First-principles data

| formula | space group | case | theory | remark | result |
|---|---|---|---|---|---|
| NiSi | Pnma | Co on Ni's site | RPBE | not checked against measurements | defect formation energy relative to the lowest-energy Co site at the Ni-rich limit where a native defect becomes spontaneous 0.00 eV; defect formation energy relative to the lowest-energy Co site at the Si-rich limit where a native defect becomes spontaneous 0.00 eV; relative formation energy of Co (most stable site = 0) at chemical potentials midway between the two limits 0.00 eV |
| H-covered Ge(001)-2×1 | - | reaction Ge2H6(g) + H* → GeH3* + GeH4(g) (exchange with a surface group; the molecule's Ge atom gives one of its own H atoms to the leaving group, and takes the surface's) at a surface Ge atom, in-plane supercell area 2.56 nm² | r2SCAN+rVV10 | not checked against measurements | energy barrier measured from the adsorbed state 1.63 eV; ETS − E(separated reactants) 1.25 eV; reverse barrier from the adsorbed products 1.75 eV; max(Ej − Ei) over all states i and later states j of the reaction path, including the desorbed state 1.63 eV |
| MoO2Br2* dissociation to MoOBr2* + O* on Si/Mo(110) with 10.7 Si atoms/nm² | - | slab cell with a surface area of 1.12 nm² | harmonic transition-state theory on r2SCAN+rVV10//rev-vdW-DF2 | the same calculation in rev-vdW-DF2 missed its lab check on clean surfaces' barriers; the barrier may be far too high, as the path may not begin at the reactant's lowest pose; only an estimate, as no saddle converged; may be too fast, as any rise to the separated fragments isn't counted | log10 of the reactive uptake coefficient per gas-surface collision at T = 300 °C 0.0 |
| a-SiO2 with OH:Si = 1:6 (Si36O75H6 cell) | - | one HF molecule, most stable site in a single supercell, center 2.51 Å from the nearest unperturbed host atom, shortest guest–host distance d(H–O) = 1.81 Å, static | r2SCAN+rVV10 | the glass is a bond-switching model | net AIM charge on the molecule -0.02 e; molecular bond length d 0.950 Å; maximum displacement magnitude among the glass matrix atoms 0.91 Å; strain energy of the glass network 0.11 eV |
| Al-doped 4H-SiC (P6₃mc, 1.3×10²¹ cm⁻³, 2.78% of C sites substituted) | - | ordered array of neutral impurities on quasi-cubic (k) sites, 4 nearest-neighbor Si, pure host's r2SCAN lattice, local symmetry 3m, spin-orbit coupling neglected | HSE06 on r2SCAN geometries | not checked against measurements; another form is close in energy, and other methods may prefer it | M_tot per dopant 1 Bohr magnetons; site-projected magnetic moment of Al 0.14 Bohr magnetons; mag. moment on the atoms bonded to Al 0.22 Bohr magnetons |
| 4H-CSi | P63mc | C_i-Si_C complex, 4H polytype, charge 0, C1 symmetry, atom: the defect's C, with 1 C and 3 Si as neighbours | r²SCAN | - | highest single-atom vibrational wavenumber with all other atoms frozen 1103 cm-1; Einstein-oscillator wavenumber ν̃_E for one atom vibrating along its second-stiffest axis in an otherwise rigid lattice 781 cm-1; single-atom vibrational frequency in the softest direction with all other atoms frozen 210 cm-1 |
| one Ru atom on free-standing monolayer h-BN with a single B vacancy whose 3 rim atoms are replaced by O | - | - | rev-vdW-DF2 on r2SCAN+rVV10 geometries | not checked against measurements; assumes that the spin changes freely | Eb for penetration through the sheet, from the landing site 1.88 eV |
| α-cristobalite SiO2(101) surface with a single-silanol density of 4.9 nm⁻² | - | reaction O-Hf(NEtMe)3* + MeNH2 → O-Hf(NHMe)(NEtMe)2* + HNEtMe (co-reactant's ligand exchange; following O-H* + Hf(NEtMe)4 → O-Hf(NEtMe)3* + HNEtMe; the grafted Hf is bonded to one O and one OH of the surface), in-plane supercell area 1.63 nm² | rev-vdW-DF2//r2SCAN+rVV10 | not checked against measurements; other bonds change too | ΔE_rxn from the separated reactants to the separated products -1.15 eV; reaction energy excluding product desorption (separated reactants to adsorbed products) -0.70 eV |
| 4H-SiC (P63mc) at a substitutional Ga doping level of 7.6×10²⁰/cm³ (1.56% of Si lattice sites) | - | dopants: neutral and periodic, site: hexagonal, neighbors: 4 C, lattice: undoped r2SCAN, site symmetry: 3m, SOC: off | LAK on r2SCAN geometries | not checked against measurements; another form is close in energy, and other methods may prefer it | rms hole–impurity matrix element times supercell volume at momentum transfer 0.59 Å⁻¹, 0.14 eV from the band edge 110 eV Å³ |
| HfO2(-111) (monoclinic, fluorinated surface, 18.3 F/nm²) | - | top Hf atom (originally bonded to already come out onto the surface, 6.3 Å from its site, and has 6 F) carrying 4 acac (the surface has 4 F fewer), 1.31 nm² supercell with the surface rebuilt | r2SCAN+rVV10 | a state may be metastable; crowded by its periodic images; the surface has many rebuilt forms, and lower ones may exist; the surface is metastable, as it has a lower form | Bader net atomic charge (NAC) of Hf 2.85 e; total Bader charge on the ligands -2.53 e; outward atomic displacement of Hf 0.02 Å; shortest hafnium–surface bond length 2.14 Å; number of bonds anchoring the hafnium atom to the surface that remain 2 |
| interstitial O in non-crystalline Ga-Zn oxide of metal ratio Ga:Zn = 2:1 | - | peroxide site, bond lengths at q = 0: O(1)–Ga 1.90 Å, O(1)–Zn 2.15 and 2.31 Å, O(2)–Zn 2.01 and 2.04 Å | HSE06 (relaxed in HSE06) | a learned potential made the glass; not checked against measurements, and a related check on crystals missed; the RPA puts such levels lower in energy; one site in one model | charge-state transition level (0/-2) under the CBM 1.59 eV |
| perovskite SrTiO3 with 5 Hf for Ti in 8 formula units | - | one quasi-random cell, stress-free, space group P1, pseudocubic axes a ≤ b ≤ c | LDA | not checked against measurements; the cell is polar, so this may be a frozen ferroelectric's response; omits the quantum motion that keeps real SrTiO3 non-polar; includes local shifts around the defects | polarization P from ionic displacements and formal charges 6.8 μC/cm² |
| a-InGaZnO4 at a low density of 4.75 g/cm³ | - | O atom (bonded to 2 In and 1 Ga; 3.64 Å from the defect) at an O vacancy holding two H (charge +2; as one H on metal and a hydroxyl; the missing O was bonded to 1 Ga and 2 Zn; nearest metals Ga at 1.8 Å, Zn at 2.5 Å, Zn at 2.8 Å, In at 3.1 Å and Ga at 3.7 Å) | HSE06 on r2SCAN geometries | such values missed their lab check; a learned potential made the glass; the sign means little, as η is near 1 | C_Q(¹⁷O) -3.65 MHz |
| clean MgO(100) slab | - | surface O atom (bonded to 4 Mg, and to Zr of the adsorbate; 0.4 Å above the adsorbate-free surface's top heavy atom) beside intact adsorbed Zr(NEtMe)4, areal coverage of 0.71 per square nanometer | r2SCAN ΔSCF on r2SCAN+rVV10 geometries | its lab check passed, but had no case like this | O 1s core-level binding energy (CLBE, from the surface's pre-adsorption vacuum level, aligned to one measured peak) 533.98 eV; EB(O 1s) − EB(substrate O 1s) 0.11 eV; O 1s initial-state shift vs. the substrate line 0.76 eV; screening component of the substrate-referenced oxygen 1s binding-energy shift -0.65 eV |
| NbC | Fm-3m | Al migration by the vacancy mechanism, on C's site, paired with a vacancy of C | optB86b-vdW on r2SCAN geometries | not checked against measurements; activation energies built on it missed their lab check | migration barrier in all three dimensions 2.08 eV; E_saddle,max (solute hops) − E_min (solute–vacancy pair) 1.73 eV |
| amorphous InZnO_x (In/Zn = 1/1) | - | O atom (bonded to 1 In and 3 Zn at 1.93 to 2.17 Å), defect-free quenched configuration #3 | r²SCAN | such values missed their lab check; a learned potential made the glass; the sign means little, as η is near 1 | C_Q(¹⁷O) -2.77 MHz; asymmetry parameter η of the electric field gradient tensor 0.96 |
| gaseous HfCl3(StBu) | - | name: (tert-butanethiolato)trichlorohafnium | ωB97M-V//ωB97X-D3(BJ) | not checked against measurements | vertical ionization energy 9.35 eV; adiabatic ionization energy 8.93 eV; vertical EA 0.81 eV; adiabatic electron affinity (EA_a) 1.10 eV; vertical electron detachment energy of the anion 1.71 eV |
| Si(111) with an on-top H monolayer (one per top Si) plus an additional 2.6 HCl per nm² | - | recoil ejection of Cl from the surface, 3.997 eV Cl recoil perpendicular to and away from the surface, outermost site, 1 Cl–Si surface bond, cell area 1.15 nm², 0 K, one run | r2SCAN molecular dynamics | - | magnetization integrated over the atomic spheres of the Cl at 12.9 fs 0.00 Bohr magnetons; magnetization integrated over the atomic spheres of the Cl at 23.67 fs 0.00 Bohr magnetons; magnetization integrated over the atomic spheres of the Cl at 39.07 fs 0.00 Bohr magnetons; magnetization integrated over the atomic spheres of the Cl at 65.47 fs 0.00 Bohr magnetons; magnetization integrated over the atomic spheres of the Cl at 98.47 fs 0.06 Bohr magnetons; magnetization integrated over the atomic spheres of the Cl at 212.87 fs 0.07 Bohr magnetons |
| bare W(110) | - | reaction Ru(tmm)(CO)3 → C7H5O3Ru* + H* (by C-H scission; Ru(tmm)(CO)3 = tricarbonyl(trimethylenemethane)ruthenium), 1.13 nm² cell, gas at 10 Pa | transition-state theory on r2SCAN+rVV10 | this method missed its lab check on sticking probabilities | log10 of the reverse rate constant in s⁻¹ at 250 °C 3.6; log10 of the reaction probability at 250 °C 0.0 |
| Zr | P63/mmc | Ru diffusing by the vacancy mechanism, substituting for Zr, as a complex with a vacant Zr site | RPBE on r2SCAN geometries | the same calculation in r2SCAN missed its lab check on differences between solutes | activation energy for diffusion including vacancy formation, thermal equilibrium vacancies 2.62 eV; activation energy of diffusion at a fixed vacancy concentration 0.57 eV |
| the aqueous reaction HF + Si(OH)3(SiH2OH) → SiH3(OH) + SiF(OH)3 | - | undissociated molecules at 1 mol/L in pure water, no explicit solvent | DLPNO-CCSD(T)/CBS//B3LYP-D4 plus ωB97M-V/SMD solvation | checked against only a few measurements; the continuum hydrates HF too weakly | free-energy change ΔG from reactants to products at 25 °C -170.8 kJ mol⁻¹ |
| rutile O2Sn | - | point defect Ge_Sn, isotropic average, with 1e20 neutral defects per cm³ | HSE06 (partly with r2SCAN force constants) + T-matrix and Boltzmann transport | the same calculation in r2SCAN missed its lab check | lattice thermal conductivity κL at 300 K for a boundary mean free path of 20 nm 11.5 W/(m·K); lattice thermal conductivity κL at 300 K for a boundary mean free path of 100 nm 21.7 W/(m·K); lattice thermal conductivity κL at 300 K for a boundary mean free path of 1000 nm 34.4 W/(m·K) |
| monoclinic O2Zr | - | v_O-Si_Zr complex, charge +2, on the O site with 4 Zr at 2.15 to 2.27 Å and the O site with 3 Zr at 2.05 to 2.16 Å, atom: O with 1 Si at 1.70 Å and 2 Zr at 2.17 to 2.69 Å, part of the defect | PBEsol ΔSCF on r2SCAN geometries | such values missed their lab check | O 1s core-level binding energy shift relative to the average over O sites in the perfect crystal 1.06 eV |
| Ni-doped tetragonal (P42/nmc) ZrO2 with Ni on 6.25% of cation sites and compensating vacancies on 3.12% of O sites | - | 0 GPa, Zr30Ni2O62 quasirandom supercell, single configuration | r²SCAN | the same calculation in r2SCAN+rVV10 missed its lab check | mean static relative permittivity at constant strain 40.3; ε_min^S (static, smallest principal value) 20.1; intermediate principal value of the clamped static dielectric tensor 44.3; largest eigenvalue of the static dielectric tensor at fixed strain 56.7 |